Crystal & Space group & Theory & Result \\
\hline
Y2PdZn3Al4 & #115 & r2SCAN & ε2 at 0.5 eV excluding the intraband (Drude) term 57; ε2 at 0.75 eV excluding the intraband (Drude) term 30; ε2 at 1 eV excluding the intraband (Drude) term 26; ε2 at 1.25 eV excluding the intraband (Drude) term 22; ε2 at 1.5 eV excluding the intraband (Drude) term 19; ε2 at 2 eV excluding the intraband (Drude) term 19 \\
MgAg3Zn2 & #65 & r2SCAN & ε2 at 3 eV excluding the intraband (Drude) term 11; ε2 at 5 eV excluding the intraband (Drude) term 2.6 \\
GdNi2Ga3 & #191 & r2SCAN & ε2 at 3 eV excluding the intraband (Drude) term 13; ε2 at 5 eV excluding the intraband (Drude) term 9.6 \\
La2NiRh3Sb4 & #115 & r2SCAN & ε2 at 3 eV excluding the intraband (Drude) term 9.8; ε2 at 5 eV excluding the intraband (Drude) term 8.0 \\
Pd6AuBi3 & C2/m & r2SCAN & ε2 at 3 eV excluding the intraband (Drude) term 12; ε2 at 5 eV excluding the intraband (Drude) term 6.7 \\
HfNbCN & #160 & r2SCAN & ε2 at 3 eV excluding the intraband (Drude) term 5.3; ε2 at 5 eV excluding the intraband (Drude) term 9.6 \\
Pt3Cu3Ga2 & #47 & r2SCAN & ε2 at 3 eV excluding the intraband (Drude) term 13; ε2 at 5 eV excluding the intraband (Drude) term 6.7 \\
SrPtGa6 & #123 & r2SCAN & ε2 at 0.5 eV excluding the intraband (Drude) term 65; ε2 at 0.75 eV excluding the intraband (Drude) term 50; ε2 at 1 eV excluding the intraband (Drude) term 37; ε2 at 1.25 eV excluding the intraband (Drude) term 26; ε2 at 1.5 eV excluding the intraband (Drude) term 19; ε2 at 2 eV excluding the intraband (Drude) term 18 \\
Ba2Pt4GeAs3 & #115 & r2SCAN & ε2 at 3 eV excluding the intraband (Drude) term 8.1; ε2 at 5 eV excluding the intraband (Drude) term 8.0 \\
ordered LaSn0.5Ge0.5 & #11 & r2SCAN & ε2 at 3 eV excluding the intraband (Drude) term 15; ε2 at 5 eV excluding the intraband (Drude) term 8.2 \\
Mg2Pd3Si & #166 & r2SCAN & ε2 at 3 eV excluding the intraband (Drude) term 8.3; ε2 at 5 eV excluding the intraband (Drude) term 5.5 \\
Mn6FePt & P4/mmm & r2SCAN & ε2 at 3 eV excluding the intraband (Drude) term 22; ε2 at 5 eV excluding the intraband (Drude) term 7.3 \\
Dy4BIBr4 & #12 & r2SCAN+rVV10 & ε2 at 3 eV excluding the intraband (Drude) term 3.8; ε2 at 5 eV excluding the intraband (Drude) term 3.6 \\
Na2Tl & #20 & r2SCAN & ε2 at 3 eV excluding the intraband (Drude) term 5.3; ε2 at 5 eV excluding the intraband (Drude) term 1.1 \\
Mg5RhCu4 & #123 & r2SCAN & ε2 at 3 eV excluding the intraband (Drude) term 5.6; ε2 at 5 eV excluding the intraband (Drude) term 3.5 \\
La2YGaO & P4/mmm & r2SCAN & ε2 at 3 eV excluding the intraband (Drude) term 9.3; ε2 at 5 eV excluding the intraband (Drude) term 7.1 \\